crystal; symmetry; case; method; remark; surface energy per unit area [J/m²]
orthorhombic MgVO3; Cmcm; (010) slab, d_slab = 20.3 Å; PET-OMat-S+D3(BJ) (machine-learned potential); -; 0.98
trigonal Li3CeBi2; P-3m1; (10-10) slab, d_slab = 12.1 Å; PBEsol; -; 0.91
tetragonal CeTeCl; P4/nmm; (001) slab, d_slab = 8.1 Å; HSE06; doubtful: it includes the strain energy of another functional's geometry; 0.30
rhombohedral ordered Mg0.5Cd0.5Te; R3m; (11-20) slab, d_slab = 6.9 Å; r²SCAN; -; 0.35